DFT results

- BiNS$_{2}$F$_{6}$ [Cmmm]: GW (G₀W₀@HSE06) calculated bandgap energy 5.64 eV
- Sc$_{3}$Ag$_{3}$VS$_{8}$ [R-3m], cell parameters taken from Sc$_{3}$Ag$_{3}$VSe$_{8}$: PBEsol+DMFT maximum dynamically screened moment of a d shell in the paramagnetic state 1.235 μ_B, maximum equal-time d-shell moment 1.924 μ_B, mass enhancement m*/m 2.209
- tetragonal InTe [I4/mcm], +2.4% uniaxial strain along [001], other dimensions held: PET-OMat-S (machine-learned potential) strain energy 2.638 meV per atom, uniaxial stress σ (positive in tension) 1.014 GPa
- Cd$_{2}$Hg$_{3}$S$_{2}$Se$_{3}$ [Cm], ε$_{biax}$ = -1.2% in the (100) plane: GGA-PBEsol strain energy 1.875 meV per atom, ⟨σ$_{∥}$⟩ (tension positive) -0.856 GPa